Simulation summary

In2O3 (amorphous), O atom (bonded to 4 In; 3.28 Å from the defect) at an O vacancy (charge 0; the missing O was bonded to 3 In; nearest metals In at 1.8 Å, In at 2.0 Å, In at 2.6 Å, In at 3.5 Å and In at 3.8 Å) by DFT-r2SCAN (remark: such values missed their lab check; a learned potential made the glass; the structure isn't a minimum in HSE06) -> nuclear quadrupole coupling constant C_Q of ¹⁷O -2.52 MHz, quadrupole asymmetry parameter η 0.24
hydrogenated amorphous silicon carbonitride (a-SiCN:H, 21 at.% H, Si46N32C26H28 cell), reaction Si-H + HBr → Si-Br + H2 of one molecule with one Si-H bond, one 1.5 Å bond sampled as typical, leaving H initially bonded to 1 Si, attacked Si lying 1.50 Å from its H neighbour and 1.78, 1.82 and 1.97 Å from its three C neighbours by rev-vdW-DF2 on r²SCAN+rVV10 geometries (remark: barely checked against measurements; the glass is a bond-switching model; other bonds change too; this glass's gap and easiest reactions may be those of defects; probably about 0.2 eV too low, to judge by coupled cluster on molecules) -> relative TS energy ΔETS (w.r.t. the gas-phase reactant and guest-free glass) 0.52 eV, ΔE‡ relative to the molecule's lowest minimum beside the bond 1.06 eV
Zn substituting for Cu at the (211) twin boundary in θ-CuAl2, one solute atom per 0.74 nm² by DFT-PBEsol (remark: not checked against measurements) -> min E_seg vs. substitutional solute in bulk CuAl2 (E_seg < 0: segregation favored) -0.18 eV
zircon (ZrSiO4), Y dopant on a Zr site next to a N dopant on an O site (YZr–NO), minimum-energy configuration at every charge state by DFT-HSE06 (remark: the supercell may bias an open shell's anisotropy; not checked against measurements) -> hydrostatic strain-induced shift in formation energy for charge state q = 0 at ΔV/V = -1.5% 233 meV, hydrostatic strain-induced shift in formation energy for charge state q = 0 at ΔV/V = +1.5% -229 meV, ΔE_form (-2% biaxial strain, (001) plane, q = 0) 424 meV, ΔE_form (+2% biaxial strain, (001) plane, q = 0) -368 meV, change in defect formation energy at -1% strain under uniaxial stress along [100] for charge state 0, most favorable orientation 62 meV, change in defect formation energy at +1% strain under uniaxial stress along [100] for charge state 0, most favorable orientation -129 meV
rhombohedral LaAlO3 (R-3c), Sn on Al's site, net spin 1 μB at charge 0 and 0 μB at charge -1 by DD-r²SCAN (remark: one charge is never the lowest (negative U); from an extrapolated curve; such values missed their lab check) -> lattice relaxation energy in charge state -1, starting from the relaxed structure of charge state 0 1.41 eV, SHR in charge state -1, from the geometry of charge state 0 36
Al(N(CH3)2)2(CH3) adsorbed on Al-terminated Al3Ti(110) precovered with 8.6 C per nm², A = 1.4 nm² by rev-vdW-DF2 (remark: the surface itself rearranges; the layer rearranges into a lower form than its reference; the layer has a lower arrangement that the search missed; may include a further rebuilding of the surface) -> work function change upon adsorption, ΔΦ -0.51 eV, highest harmonic vibrational frequency of the adsorbate 3016 cm⁻¹
α-cristobalite SiO2 (101) with silanol number αOH = 4.9 nm⁻² (single silanols), C atom (in C7H17HfN2O2; bonded to 3 H and C; one of 2 alike) of the adsorbed product of the step O-Hf(NEtMe)3* + HCOOH → O-Hf(NEtMe)2(O2CH)* + HNEtMe (earlier: Hf(NEtMe)4 binds at O-H and loses NEtMe as HNEtMe), surface coverage 0.61 nm⁻² by HSE06 ΔSCF on r²SCAN+rVV10 geometries (remark: its lab check passed, but had no case like this; the product may have lower forms) -> binding energy Eb of the carbon 1s level with respect to the vacuum level of the surface without adsorbates (calibrated to one measured line) 289.83 eV
amorphous In-Ga-Zn-O (In:Ga:Zn = 3:2:1), Zn atom (bonded to 4 O at 1.97 to 2.01 Å), defect-free, melt-quenched sample 7 by HSE06 on r²SCAN geometries (remark: such values missed their lab check; a learned potential made the glass; the sign means little, as η is near 1) -> ⁶⁷Zn C_Q 16.5 MHz